PBEsol gives CrB-type YSi a density of states within about 0.2 eV of the Fermi level of 0.534 states/eV per atom and a mean Fermi velocity of 4.297 10⁵ m/s.

r²SCAN50 predicts that tetragonal MgIn$_{2}$S$_{4}$ (No. 82) has a calculated band gap of 5.5 eV.